Computed values

HSE06+D3(BJ) gives an interstitial H defect in the near-interface region of an amorphous HfO2/monolayer WS2 stack (0.4 Å into the monolayer WS2 from interface 2, bonded to 1 O at charge +1, bonded to 1 Hf at charge -1) (remark: one site in one model; a metastable level; this method missed its lab check; includes rebonding) a vertical level above valence band of monolayer WS2 (charge 0 to -1) of 1.72 eV, a relaxation energy after the vertical transition (charge 0 to -1) of 0.80 eV, a vertical level above valence band of monolayer WS2 (charge -1 to 0) of 0.03 eV, a relaxation energy after the vertical transition (charge -1 to 0) of 0.89 eV and a mass-weighted displacement ΔQ between the charge states (0/-1) of 28.6 amu^½ Å.